* clean C54-TiSi2(001), surface Ti atom (bonded to 7 Si, and to F of the adsorbate; level with the adsorbate-free surface's top heavy atom) beside reacted SF4 (split into S (on Si and Ti), 3 × F (on Ti) and F (on Si and Ti)), adsorbate coverage of 0.64 per nm²: PBEsol ΔSCF on r2SCAN+rVV10 geometries (remark: its lab check passed, but had no case like this; the thin slab distorts; the surface is metastable, as it has a lower form; its calibration, in a metal, may not carry over; other products may be lower) Ti 2p3/2 BE (vs. EF, one-point calibration to experiment) 453.86 eV
* bixbyite In2O3, molybdenum-fluorine pair (Mo_In–F_i), most stable geometry for each charge state: HSE06 (remark: not checked against measurements) ΔV_rel (q = +1, EF = EV) 1.2 Å3, relaxation volume ΔV_rel of the +1 charge state, Fermi energy at the conduction band edge 7.1 Å3
* HCl-mediated oxidation of the Ge-H linkage of cluster GeH(SiH3)2-H (SiGe model) by H2O2 in H2O, concerted oxidation pathway, 3 extra explicit waters, 1 mol L⁻¹ pre-associated etchant: LC-ωPBE-D3(BJ)/SMD//B3LYP-D4 (remark: this method missed its lab check; B3LYP-D4 and ωB97M-V disagree, so the saddle may be misplaced; ωB97M-V's barriers for Ge and SiGe are far above those from measured etch rates) Gibbs free energy barrier at 25 °C (largest rise from the reactants or any preceding minimum) 149.6 kJ/mol, log10 of the Eyring rate constant per bond (s⁻¹) at 25 °C and 1 M preassociated etchant -13.4
* amorphous InZnO_x (In/Zn = 1/2), Zn atom (neighbours O at 1.92, 1.93 and 1.95 Å; H at 1.68 Å; nearest metal In at 2.99 Å; 1.68 Å from the defect) at an O vacancy holding two H (charge 0; as two H on metals; the missing O was bonded to 2 In and 1 Zn; nearest metals Zn at 1.8 Å, In at 1.9 Å, In at 2.4 Å, In at 3.1 Å and Zn at 3.6 Å): r2SCAN (remark: not checked against measurements; a learned potential made the glass; with the core hole its sign may differ) initial-state ΔBE(Zn 1s) vs. the Zn mean in the defect-free film 0.69 eV, Zn 1s binding energy shift in the initial-state approximation, relative to the same atom without the defect 1.13 eV
* gaseous Mg(SiMe3)2, name: bis(trimethylsilyl)magnesium: binary-encounter-Bethe (BEB) theory on Hartree-Fock orbitals with an ωB97M-V threshold (remark: not checked against measurements) kiz (Maxwellian, Te = 2 eV) 1.7e-15 m³/s, kiz (Maxwellian, Te = 3 eV) 9.7e-15 m³/s, kiz (Maxwellian, Te = 5 eV) 5e-14 m³/s, kiz (Maxwellian, Te = 10 eV) 2.3e-13 m³/s
* amorphous InGaO_x (In/Ga = 1/2), In atom (bonded to 6 O; to 5 O without the defect; 2.85 Å from the defect) at an O vacancy (charge +2; the missing O was bonded to 3 In and 1 Ga; nearest metals In at 2.3 Å, In at 2.3 Å, Ga at 2.5 Å, In at 2.9 Å and Ga at 3.6 Å): r2SCAN (remark: not checked against measurements; a learned potential made the glass; includes a lasting rearrangement of the glass; without the cell's charged background, about 0.2 eV higher per unit of positive charge; with the core hole its sign may differ) initial-state ΔBE(In 1s) vs. the In mean in the defect-free film 0.23 eV, In 1s binding energy shift in the initial-state approximation, relative to the same atom without the defect 0.17 eV
* baddeleyite (ZrO2), nitrogen-titanium pair (N_O–Ti_Zr), charge +2, spin 1/2, on the O site with 3 Zr at a mean 2.09 Å, about C1 symmetry, nucleus: Zr with 7 O at 2.02 to 2.29 Å, 3.07 Å from the atom with the most spin: HSE06 (remark: hardly checked against measurements for such a metal; the isotropic part lacks core polarization) ⁹¹Zr anisotropic hyperfine coupling constant b (A∥ = a + 2b) -3.13 MHz
* TaP in I41md, free-standing 2.05 nm diameter [100] nanowire, 70 atoms per repeat, as Ta35P35: PBEsol on rescaled r2SCAN geometries (remark: partly reconstructed from the ideal cut) N(EF) 0.500 states/(eV atom)
* gaseous SeCl(OtBu)⁺, doublet, cation of: (tert-butoxo)chloroselenium: ωB97X-D3(BJ) (remark: the ion is at best metastable) r(Se-Cl) 2.090 angstrom, r(Se-O) 1.668 angstrom, Cl-Se-O bond angle 108 deg
* F-exchanged OH,H-co-terminated Ge(100)-(2×1) (one OH and one H per dimer, every OH on the same side of the row) with 3.1 OH per nm² converted to F, cell area 1.28 nm²: r2SCAN+rVV10 (remark: from a provisional projection) mean F-Ge ICOHP for added fluorine bonded to 1 Ge -6.80 eV, average F–Ge ICOBI of added F atoms coordinated to 1 Ge 0.67
* zinc blende GaN with Ca on 12.5% of the cation sites and Sn on 12.5% of the cation sites, stress-free, one quasi-random Ga36Ca6Sn6N48 cell: HSE06 on r2SCAN+rVV10 geometries (remark: not checked against measurements) energy relative to the wurtzite phase 19.7 meV per formula unit
* baddeleyite-type HfO2, barium-carbon pair (Ba_Hf–C_O), charge +1, spin 1/2, on the O site with 3 Hf at a mean 2.08 Å, about C1 symmetry, nucleus: Hf with 7 O at 2.01 to 2.25 Å, 3.15 Å from the atom with the most spin: r2SCAN on HSE06 geometries (remark: this charge is never the stable one) spin density integrated over the atom's Voronoi cell 0.015 electrons
* acetylacetone (enol) adsorbed on Si(111), with one OH on each top Si atom, adsorbed without dissociation, 0.87/nm²: HSE06-D3//r2SCAN+rVV10 (remark: not checked against measurements; an idealized termination) adsorption energy (negative if bound) -0.79 eV
* clean Ir(111) surface, band of the in-plane vibration of H bonded to three Ir (the lower in wavenumber of 2 such; one mode per cell) at the reacting site after the step SiHMe3 → SiMe3* + H*, simulation cell of 1.0 nm²: rev-vdW-DF2 (remark: not checked against measurements; the product may have lower forms) absolute IR intensity A per cell (E-field perpendicular to the surface) 0.0 km/mol
* reactant complex of the gas-phase abstraction Ni(tmeda)Cl2 + F → Ni(CH3N(CH3)CH2CHN(CH3)CH3)Cl2 + HF, doublet; tmeda: tetramethylethylenediamine: PBE0-D3(BJ)//ωB97X-D3(BJ) (remark: not checked against measurements; spin-contaminated) H − H(separated reactants) at 298 K -184.9 kJ/mol
* InGaZnO4 in No. 10, aluminum-vacancy pair (Al_Zn–Va_Zn), cation-ordered structure, total magnetic moment 1 μB for q = +2 and 0 μB for q = +1: HISS (remark: one charge is never the lowest (negative U); such values missed their lab check) E_rel (q = +2, from the q = +1 geometry) 1.57 eV, Huang-Rhys parameter for charge state +2, from the relaxed geometry of charge state +1 42, ħΩ (charge +2, +2/+1 configuration coordinate) 34 meV, E_rel (q = +1, from the q = +2 geometry) 1.71 eV, Huang-Rhys parameter for charge state +1, from the relaxed geometry of charge state +2 43, ħΩ (charge +1, +2/+1 configuration coordinate) 37 meV
* amorphous In-Ga-Zn oxide (In:Ga:Zn = 1:2:1), Ga atom (bonded to 4 O; 3.50 Å from the defect) at interstitial H (charge -1; as H on metal; nearest metals Ga at 1.6 Å, Ga at 2.7 Å, Ga at 2.9 Å, Zn at 3.2 Å and Zn at 3.4 Å): r2SCAN (remark: such values missed their lab check; a learned potential made the glass; usually not the lowest form at this charge) nuclear quadrupole coupling constant C_Q of ⁷¹Ga 14.9 MHz, asymmetry parameter η of the electric field gradient tensor 0.53
* a-In–Ga–Zn–O with cation ratio In:Ga:Zn = 2:1:1, O atom (of a hydroxyl; neighbours Zn at 2.10 Å (which has 4 O), In at 2.21 Å (5 O), In at 2.28 Å (5 O); H at 1.007 Å; 1.01 Å from the defect) at interstitial H (charge +1; as a hydroxyl; nearest metals Ga at 2.5 Å, Zn at 2.6 Å, In at 2.7 Å, Zn at 2.8 Å and In at 3.0 Å), broadened by 1 eV, energy scale aligned to the experimental peak of ZnO: LAK with a full core hole on r2SCAN geometries (remark: not checked against measurements; a learned potential made the glass; includes a lasting rearrangement of the glass) O K-edge XANES peak height (absolute cross section, peak 1 of 3) 0.86 Mb, σ_peak (O K-edge, 2nd of 3 peaks) 1.21 Mb, O K-edge XANES peak cross-section (peak 3 of 3) 0.37 Mb
* beta-PbF2 (111), reaction PbBr* + F* → Pb vacancy + PbFBr(g) at a top Pb atom (originally bonded to 7 F), cell area 1.35 nm²: HSE06-D3(BJ)//r2SCAN+rVV10 (remark: not checked against measurements; may include a rearrangement of the surface; the vacancy's form may be peculiar to r2SCAN+rVV10) ΔE_des of the etch product 3.04 eV
* Ga2O3 (amorphous), O atom (bonded to 3 Ga; 3.30 Å from the defect) at an O vacancy (charge 0; the missing O was bonded to 4 Ga; nearest metals Ga at 1.2 Å, Ga at 1.7 Å, Ga at 2.2 Å, Ga at 2.5 Å and Ga at 3.5 Å): LAK on r2SCAN geometries (remark: such values missed their lab check; a learned potential made the glass) NQCC C_Q for ¹⁷O 4.95 MHz
* the gas-phase protolysis Ti(CH3)2Cp2 + HI → Ti(CH3)2CpI + CpH: ωB97X-D3(BJ) r_Ti–I (new bond in product 1) 2.58 angstrom, BO_Mayer(Ti–I) of the new bond in product 1 1.10, charge on Ti in the first product from Hirshfeld population analysis 0.36 e, distance between the newly bonded H and C atoms in the second product 1.11 angstrom, Mayer bond index for the H-C bond formed in the second product 0.92
* a-In–Ga–Zn–O with cation ratio In:Ga:Zn = 3:1:1, Ga atom (bonded to 4 O; 3.54 Å from the defect) at an O vacancy (charge +2; the missing O was bonded to 3 In; nearest metals In at 2.2 Å, In at 2.5 Å, In at 3.1 Å, Ga at 3.5 Å and In at 3.5 Å): LAK on r2SCAN geometries (remark: such values missed their lab check; a learned potential made the glass) nuclear quadrupole coupling constant C_Q of ⁷¹Ga -23.1 MHz
* a-In–Ga–Zn–O with cation ratio In:Ga:Zn = 3:2:1, Zn atom (bonded to 5 O; 2.74 Å from the defect) at an O vacancy (charge +2; the missing O was bonded to 1 In, 1 Ga and 1 Zn; nearest metals In at 2.2 Å, Ga at 2.5 Å, Zn at 2.7 Å, Zn at 2.7 Å and In at 3.5 Å): r2SCAN (remark: such values missed their lab check; a learned potential made the glass) zinc-67 quadrupolar coupling C_Q 25.8 MHz, asymmetry parameter η of the electric field gradient tensor 0.48
* AlN in No. 186, interstitial N at the threading mixed (a+c) dislocation, b = (1/3)⟨11-23⟩, u = [0001], gliding on (1-100), lowest-energy core of those found, linear defect density 1/(10.0 Å): HSE06 on r2SCAN geometries (remark: not checked against measurements) charge transition level ε(+2/+1) in the bulk, relative to the VBM 0.40 eV, charge transition level ε(+1/0) in the bulk, relative to the VBM 2.19 eV, charge transition level ε(0/-1) in the bulk, relative to the VBM 2.71 eV, charge transition level ε(-1/-3) in the bulk, relative to the VBM 4.99 eV
* ZrSi2 in No. 63, silicon-site aluminum (Al_Si), most favorable crystallographically distinct site, rich conditions limited only by the pure elements or spontaneous vacancies, no other intermetallics or compounds included: r2SCAN (remark: not checked against measurements) defect formation energy of dissolved Al, Zr-rich chemical potentials, bulk Al reference -0.90 eV, defect formation energy of dissolved Al, Si-rich chemical potentials, bulk Al reference -0.11 eV
* MoO2Br2* → MoOBr2* + O* on Cl-precovered, Si-terminated Mo3Si(110) (7.4 Cl/nm²), A = 1.35 nm²: r2SCAN+rVV10//rev-vdW-DF2 (remark: the same calculation in rev-vdW-DF2 missed its lab check on clean surfaces' barriers; the saddle has no imaginary mode on a rigid slab; the layer rearranges into a higher form than its reference, and a lower one may exist; it binds differently on the clean surface) difference in gas-referenced transition-state energy between the covered and clean surfaces (covered − clean) 1.84 eV
* amorphous GaZnO_x (Ga/Zn = 2/1), Zn atom (bonded to 4 O; 3.54 Å from the defect) at an O vacancy (charge +2; the missing O was bonded to 2 Ga and 1 Zn; nearest metals Ga at 2.3 Å, Zn at 2.3 Å, Ga at 2.4 Å, Ga at 3.1 Å and Ga at 3.4 Å): r2SCAN (remark: not checked against measurements; a learned potential made the glass; without the cell's charged background, about 0.2 eV higher per unit of positive charge; with the core hole its sign may differ) initial-state ΔBE(Zn 1s) vs. the Zn mean in the defect-free film 0.01 eV, Zn 1s binding energy shift in the initial-state approximation, relative to the same atom without the defect 0.17 eV
* the reaction H2O* → OH* + H* on Ru(10-15) precovered with 1.2 chd per nm², 1.69 nm² cell, chd: 1,3-cyclohexadiene: r2SCAN+rVV10//rev-vdW-DF2 (remark: the same calculation in rev-vdW-DF2 missed its lab check on clean surfaces' barriers) activation barrier relative to the adsorbed reactant 0.65 eV, Ea,rev (from separately adsorbed products) 1.58 eV
* beta-Si3N4, germanium-germanium pair (Ge_Si–Ge_Si), charge -1, spin 1/2, about C1 symmetry, nucleus: Ge with 4 N at 1.81 to 1.83 Å, part of the defect, 3.2 Å from the atom with the most spin: PBEsol on HSE06 geometries (remark: this charge is never the stable one) nuclear quadrupole coupling constant CQ of ⁷³Ge 17.9 MHz, spin density integrated over the atom's Voronoi cell 0.004 electrons
* OH-terminated α-Al2O3(0001) with 15.3 bridging OH nm⁻², band of the antisymmetric Mo-O stretch of O bonded to two Al and Mo (mixed with the skeletal bend at Al bonded to six O; 2 modes per cell) at the reacting site after the step O-H* + (O)2MoF4* → (O)3MoF3* + HF (earlier: MoF6 binds at O-H and loses F as HF, then the grafted group loses F as HF to another O-H), simulation cell of 1.4 nm²: PBEsol (remark: not checked against measurements; the product may have lower forms; less sure, as it couples to atoms that were held) absolute IR intensity A per cell (E-field perpendicular to the surface) 4.2 km/mol
* gaseous YH(tBu)2, name: bis(tert-butyl)hydridoyttrium: binary-encounter-Bethe (BEB) theory on Hartree-Fock orbitals with an ωB97M-V threshold (remark: not checked against measurements) kiz (Maxwellian, Te = 2 eV) 1.4e-15 m³/s, kiz (Maxwellian, Te = 3 eV) 8.3e-15 m³/s, kiz (Maxwellian, Te = 5 eV) 4.4e-14 m³/s, kiz (Maxwellian, Te = 10 eV) 2e-13 m³/s
* near-interface arsenic vacancy in the Al2O3/In-terminated InAs(001) stack, at 2.0 Å into InAs off interface 1, the cation-terminated InAs (001) upper face bordering Al2O3, with bonds to 4 In: r2SCAN (remark: one site in one model; one charge is only metastable; includes a wider rearrangement of the stack; not converged with the cell's size; the same calculation in HSE06 missed its lab check) ε(-2/-3) − E_VBM, InAs 0.90 eV